compound	symmetry	case	functional	result
Ga5AlN6	R3	-	r²SCAN	a-axis lattice constant 5.498 angstrom; unit-cell edge length c 15.48 angstrom
gahnite (ZnAl2O4)	-	Sn_Al, 1 of 8 replaced	r²SCAN	a-axis lattice constant 8.226 angstrom; mean dopant-site bond length (CN = 6) 2.154 angstrom; volume change per atom 5.428 %